Calculated properties

According to DFT (r2SCAN), NbCuBi2O6 [P21/c, No. 14] has a n(Bi 6s) per atom summed over filled states of 1.7, a mean energy of the filled bismuth 6s states measured from the valence band edge of -9.49 eV, a n(Bi 6p) per atom summed over filled states of 1.3, a mean energy of the filled bismuth 6p states measured from the valence band edge of -5.28 eV, a n(Cu 3d) per atom summed over filled states of 9.6 and a mean energy of the filled copper 3d states measured from the valence band edge of -1.19 eV. At the r2SCAN+rVV10 level, C30H38N4O6S2 [P-1, No. 2] shows a n(N 2p) per atom summed over filled states of 3.7, a mean energy of the filled nitrogen 2p states measured from the valence band edge of -6.45 eV, a n(S 3p) per atom summed over filled states of 1.4 and a mean energy of the filled sulfur 3p states measured from the valence band edge of -7.12 eV. At the r2SCAN+rVV10 level, C12H10BiCl3N2 [P-1, No. 2] shows a n(N 2p) per atom summed over filled states of 3.6, a mean energy of the filled nitrogen 2p states measured from the valence band edge of -4.45 eV, a n(H 1s) per atom summed over filled states of 0.7, a mean energy of the filled hydrogen 1s states measured from the valence band edge of -5.75 eV, a n(C 2p) per atom summed over filled states of 2.8 and a mean energy of the filled carbon 2p states measured from the valence band edge of -4.84 eV. At the DFT (r2SCAN) level, Ru3Nb2Ge2 [R3m, No. 160] shows a n(Ge 4p) per atom summed over filled states of 2.8 and a mean energy of the filled germanium 4p states measured from the valence band edge of -3.80 eV. According to DFT (r2SCAN), Sn3ZnNb5 [P63/mcm, No. 193] has a n(Nb 4d) per atom summed over filled states of 4.5, a DOS-weighted average of E − EF over occupied Nb 4d states of -2.30 eV, a n(Zn 3d) per atom summed over filled states of 9.9, a DOS-weighted average of E − EF over occupied Zn 3d states of -7.58 eV, a n(Sn 5s) per atom summed over filled states of 1.2 and a DOS-weighted average of E − EF over occupied Sn 5s states of -8.45 eV. At the DFT (r2SCAN) level, Pd3PtAg3 [R-3] shows a n(Pd 4d) per atom summed over filled states of 9.4, a DOS-weighted average of E − EF over occupied Pd 4d states of -2.16 eV, a n(Pt 5d) per atom summed over filled states of 9.2, a DOS-weighted average of E − EF over occupied Pt 5d states of -2.36 eV, a n(Ag 4d) per atom summed over filled states of 9.8 and a DOS-weighted average of E − EF over occupied Ag 4d states of -4.29 eV. At the r2SCAN+rVV10 level, C20H10Br2N2 [C2/c] shows a n(Br 4p) per atom summed over filled states of 5.0 and a mean energy of the filled bromine 4p states measured from the valence band edge of -2.93 eV. According to DFT (r2SCAN), MoSc3 [Pnma, No. 62] has a n(Sc 3d) per atom summed over filled states of 1.8, a DOS-weighted average of E − EF over occupied Sc 3d states of -1.36 eV, a n(Mo 4d) per atom summed over filled states of 5.9 and a DOS-weighted average of E − EF over occupied Mo 4d states of -1.37 eV. According to DFT (r2SCAN), Rh5Fe4Cr [P4/mmm, No. 123] has a n(Cr 3d) per atom summed over filled states of 4.9, a DOS-weighted average of E − EF over occupied Cr 3d states of -2.02 eV, a n(Fe 3d) per atom summed over filled states of 6.4, a DOS-weighted average of E − EF over occupied Fe 3d states of -4.13 eV, a n(Rh 4d) per atom summed over filled states of 8.4 and a DOS-weighted average of E − EF over occupied Rh 4d states of -3.26 eV. At the DFT (r2SCAN) level, W4VSi10 [I4/mmm, No. 139] shows a n(V 3d) per atom summed over filled states of 4.2, a DOS-weighted average of E − EF over occupied V 3d states of -1.84 eV, a n(W 5d) per atom summed over filled states of 5.5, a DOS-weighted average of E − EF over occupied W 5d states of -3.24 eV, a n(Si 3p) per atom summed over filled states of 2.7 and a DOS-weighted average of E − EF over occupied Si 3p states of -4.87 eV. According to r2SCAN+U, NiAsO4·H2O [C2/c, No. 15] has a n(Ni 3d) per atom summed over filled states of 8.0, a mean energy of the filled nickel 3d states measured from the valence band edge of -3.22 eV, a n(H 1s) per atom summed over filled states of 0.4, a mean energy of the filled hydrogen 1s states measured from the valence band edge of -7.10 eV, a n(As 4s) per atom summed over filled states of 0.5 and a mean energy of the filled arsenic 4s states measured from the valence band edge of -8.74 eV. At the DFT (r2SCAN) level, GaCd2AgS4 [I-42m, No. 121] shows a n(Ag 4d) per atom summed over filled states of 9.9, a mean energy of the filled silver 4d states measured from the valence band edge of -2.62 eV, a n(Cd 4d) per atom summed over filled states of 10, a mean energy of the filled cadmium 4d states measured from the valence band edge of -7.96 eV, a n(Ga 4s) per atom summed over filled states of 0.9 and a mean energy of the filled gallium 4s states measured from the valence band edge of -8.13 eV. At the DFT (r2SCAN) level, Al2ZnMg2 [P4/mbm, No. 127] shows a n(Zn 3d) per atom summed over filled states of 9.9, a DOS-weighted average of E − EF over occupied Zn 3d states of -7.81 eV, a n(Al 3p) per atom summed over filled states of 3.2 and a DOS-weighted average of E − EF over occupied Al 3p states of -3.14 eV. At the DFT (r2SCAN) level, Ru3Sm2Si5 [P4/mnc, No. 128] shows a n(Sm 5d) per atom summed over filled states of 2.4, a DOS-weighted average of E − EF over occupied Sm 5d states of -2.80 eV, a n(Ru 4d) per atom summed over filled states of 7.5, a DOS-weighted average of E − EF over occupied Ru 4d states of -2.84 eV, a n(Si 3p) per atom summed over filled states of 2.7 and a DOS-weighted average of E − EF over occupied Si 3p states of -3.81 eV. At the DFT (r2SCAN) level, HgCaLi2Cl6 [R3, No. 146] shows a n(Hg 5d) per atom summed over filled states of 10, a mean energy of the filled mercury 5d states measured from the valence band edge of -4.92 eV, a n(Cl 3p) per atom summed over filled states of 5.7 and a mean energy of the filled chlorine 3p states measured from the valence band edge of -1.33 eV. According to r2SCAN+rVV10, C20H16Cl2N4O8Pt [P-1, No. 2] has a n(N 2p) per atom summed over filled states of 3.5, a mean energy of the filled nitrogen 2p states measured from the valence band edge of -5.43 eV, a n(H 1s) per atom summed over filled states of 0.7, a mean energy of the filled hydrogen 1s states measured from the valence band edge of -5.83 eV, a n(Pt 5d) per atom summed over filled states of 8.4 and a mean energy of the filled platinum 5d states measured from the valence band edge of -1.54 eV.